Simulation summary

Task: estimate the HSE06 hybrid DFT result for Ra₂AgO₃ [Immm].
Answer: formation enthalpy -1.64 eV/atom

Task: estimate the r2SCAN+U result for LiFe₂SbO₆ [Fdd2].
Answer: formation enthalpy -1.71 eV/atom

Q: What does r2SCAN meta-GGA give for CrVO₄ [I4₁md]?
A: The formation enthalpy is -2.45 eV/atom.

Task: estimate the r2SCAN meta-GGA result for Li₃Hf₄As₅ [P3̄m1].
Answer: formation enthalpy -0.95 eV/atom